We ran DFT-r2SCAN on Sc6PtAl2 in P-62m and found that its volume is 21.6 Å³ per atom.

When Al1 In1 Se2 in I-42d, #122 (at 1 GPa) is calculated with DFT-HSE06, the lattice constant a is 7.216 Å, the lattice constant c is 8.306 Å, the density is 4.604 g/cm³, the mean distance to the nearest neighbour is 2.592 Å, the shortest distance from Al to its first shell of neighbours is 2.386 Å and the longest distance from Al to its first shell of neighbours is 2.386 Å.